Calculated properties

| crystal | symmetry | theory | remark | result |
|---|---|---|---|---|
| Pt2Ga | Fm-3m | r²SCAN | metallic, and in good metals electrons carry most of the heat | bulk-to-shear modulus ratio 3.79; longitudinal sound velocity 4.09 km/s; transverse speed of sound 1.81 km/s; average sound velocity 2.04 km/s; Debye temperature 239 K; glass limit of κ$_{lat}$ 0.66 W/mK |
| AgNaCsAs | P2$_1$/m | r2SCAN + SOC | - | SOC-induced valence-band spin splitting 0.00 meV; valence-band spin-splitting coefficient α 0.00 eV Å; conduction-band spin splitting 0.00 meV; SOC-induced spin-splitting parameter α (conduction band) 0.00 eV Å |
| BiSeAt | P3m1 | r2SCAN shifted to the HSE06 gap + SOC | - | refractive index in the long-wavelength limit 4.50; high-frequency dielectric constant 20.2; optical constant n at 589 nm 3.86; birefringence in the long-wavelength limit 1.192; Δn at 589 nm 0.322; direct absorption onset at α = 1 μm⁻¹ 0.49 eV |
| Ca2Pd4AgSb3 | P-4m2 | r²SCAN | - | volume 21.8 Å3/atom |